DFT results

With r2SCAN molecular dynamics, we obtain for the recoil ejection of SiCl3 from the surface of Cl-substituted α-quartz SiO$_2$(0001) (9.7 geminal silanols nm⁻² before, 9.7 nm⁻² OH → Cl) (SiCl$_3$ launched as a whole with 15.58 eV along the outward normal, its Si having 1 bond to surface O and lying 1.94 Å below the outermost atom, 1.44 nm² surface cell, T = 0 K, single trajectory) a greatest force pulling the SiCl3 back of 6.39 eV/Å, a rise of the SiCl3 at the greatest force of 1.45 Å, an angle of its flight from the normal (as the SiCl3 comes clear) of 32 degrees, a kinetic energy of its lateral motion (as the SiCl3 comes clear) of 0.35 eV, a kinetic energy of its rotation and vibration (as the SiCl3 comes clear) of 0.88 eV and a kinetic energy of the slab (as the SiCl3 comes clear) of 4.84 eV.